According to HSE06 on r2SCAN geometries, an O atom (bonded to 3 In and 1 Zn; to 3 In without the defect; 3.89 Å from the defect) at interstitial H (charge -1; as a hydroxyl; nearest metals Ga at 2.3 Å, Ga at 2.4 Å, In at 2.8 Å, In at 2.8 Å and Zn at 2.9 Å) in amorphous multicomponent oxide with In, Ga and Zn cations in a mole ratio of 1:1:2 (remark: such values missed their lab check; a learned potential made the glass; it may ionize in a larger cell; metals trap two of the electrons, and in HSE06 such forms are almost never as stable as charge +1; includes a lasting rearrangement of the glass; the sign means little, as η is near 1) has a NQCC C_Q for ¹⁷O of 3.48 MHz. According to LAK on r2SCAN geometries, an O atom (bonded to 3 In and 1 Zn; to 4 In and 1 Zn without the defect; 3.37 Å from the defect) at an O vacancy (charge +2; the missing O was bonded to 3 In and 1 Zn; nearest metals In at 2.0 Å, Zn at 2.2 Å, In at 2.4 Å, In at 2.5 Å and In at 3.5 Å) in amorphous In-Zn-O with In:Zn = 1:1 (remark: such values missed their lab check; a learned potential made the glass) has a NQCC C_Q for ¹⁷O of -2.29 MHz. At the rev-vdW-DF2 level, the reaction ZrF2* → ZrF* + F* on Al-terminated D023-ZrAl3(110) (remark: this method puts whole depositions too far uphill) shows a reaction energy at infinite separation of the adsorbed species of 0.15 eV. According to HSE06 on r2SCAN geometries, an O atom (bonded to 2 In and 1 Zn at 1.95 to 2.11 Å) in amorphous multicomponent oxide with In, Ga and Zn cations in a mole ratio of 5:1:6 (defect-free, quenched sample 6) (remark: such values missed their lab check; a learned potential made the glass) has a NQCC C_Q for ¹⁷O of -5.38 MHz. At the HISS level, an O vacancy in amorphous In-Sn-Zn oxide (In:Sn:Zn = 3:1:2) (mean over sites) (remark: a learned potential made the glass; leaves out levels buried in the valence band, so may be too shallow; some of its traps are shallow in r2SCAN, and may ionise in a larger cell) shows a filled Kohn-Sham defect level relative to the conduction band minimum, charge 0 of -1.34 eV. According to DFT (r2SCAN), Zn substituting for Sc at the Σ5 (310)[001] symmetric tilt grain boundary in L1_2-Al₃Sc (one solute atom per 1.06 nm²) (remark: not checked against measurements) has a Rice-Wang change in work of separation per solute atom, solute at its most stable site on either fracture surface (negative if embrittling) of -0.49 eV, a ΔW_sep (solute at its lowest-energy fracture-surface site) of -0.07 J m-2 and a fracture-surface segregation energy, lowest over the sites of both surfaces, relative to substitutional solute in bulk Al₃Sc (negative = attractive) of -1.52 eV. According to binary-encounter-Bethe (BEB) theory on G0W0 levels//ωB97X-D3(BJ), gaseous SiF2(NH2) (name: amidodifluorosilicon) (remark: not checked against measurements) has an electron-impact TICS at 10 eV of 0.0678 Å², an electron-impact TICS at 12 eV of 0.257 Å², an electron-impact TICS at 15 eV of 0.704 Å², an electron-impact TICS at 20 eV of 1.92 Å², an electron-impact TICS at 30 eV of 4.27 Å² and an electron-impact TICS at 50 eV of 6.56 Å². At the HSE06 (relaxed in HSE06) level, chlorine interstitial (Cl_i) in a-In-Ga-Zn-O with In:Ga:Zn = 2:1:1 (mean over sites, Fermi level at the conduction band minimum, against ½Cl2) (remark: a learned potential made the glass; not checked against measurements) shows an energy required to form the defect in charge state -1 of -0.87 eV. At the DD-RSH-CAM level, ruthenium replacing lead in rock-salt lead(II) selenide [Fm3̄m] (remark: this method missed its lab check on levels) shows a zero-phonon line (ZPL) for hole capture at q = 0 of 0.27 eV and a relaxation energy for hole capture in charge state 0 of 0.16 eV. According to RPBE on r2SCAN geometries, Pt_Ni in a-Ni₅₀Zr₅₀ (mean over sites) (remark: the same calculation in r2SCAN missed its lab check; a learned potential made the glass; only 2 sites gave a value; sites were chosen for an easy hop of the host's atom) has a ΔE_a vs Ni self-diffusion, vacancy hop (barrier difference − binding) of -0.15 eV. At the transition-state theory on rev-vdW-DF2//r2SCAN+rVV10 level, the reaction O-AsCl2* + H2O → O-AsCl(OH)* + HCl (co-reactant's ligand exchange; following O-H* + AsCl3 → O-AsCl2* + HCl; the grafted As is bonded to one O of the surface) on α-cristobalite SiO₂(101) with a single-silanol density of 4.9 nm⁻² (1.63 nm² cell) (remark: r2SCAN+rVV10 missed its lab check on barriers; a higher saddle may lie on the way; the products lie above the transition state) shows a common logarithm of the reaction rate in s⁻¹ per open site under 1 Torr of reactant gas at 100 °C of -1.5, a common logarithm of the reaction rate in s⁻¹ per open site under 1 Torr of reactant gas at 200 °C of -0.9, a common logarithm of the reaction rate in s⁻¹ per open site under 1 Torr of reactant gas at 300 °C of -0.4, a common logarithm of the reaction rate in s⁻¹ per open site under 1 Torr of reactant gas at 400 °C of -0.1, a log10(k_f/s⁻¹) at 100 °C starting from the adsorbed pre-reaction complex of 0.0 and a log10(k_f/s⁻¹) at 200 °C starting from the adsorbed pre-reaction complex of 2.6. According to optB88-vdW//rev-vdW-DF2, the reaction Mo((CH3)3CN)2(HN(CH3)2)(NH)* → Mo((CH3)3CN)2(NH)* + HN(CH3)2* on Mo/N-terminated β-Mo2N(001) (remark: the same calculation in rev-vdW-DF2 missed its lab check) has a barrier height from the adsorbed reactant to the transition state of 0.39 eV.